crystal, symmetry, system, method, remark, result
Mg3PtAl3Ge2 (magnesium platinum aluminum germanide), #189, -, DFT (LDA), -, density of states within about 0.2 eV of the Fermi level 0.208 states/eV per atom
V9Te7Se, #1, -, DFT (r2SCAN), "doubtful: the cells may differ in a second way, such as a distortion that only some of them made, so their differences needn't come from the stated change", density of states within about 0.4 eV of the Fermi level 0.621 states/eV per atom
InGa2As2Sb, I-4m2, "Mg substituting for Ga, 1 in 10", TM, doubtful, net spin moment of the cell 0.247 μB; largest spin moment on one atom 0.028 μB
intermetallic Pt8CuAg3, #115, -, hybrid DFT (HSE06), doubtful, density of states within about 0.4 eV of the Fermi level 0.261 states/eV per atom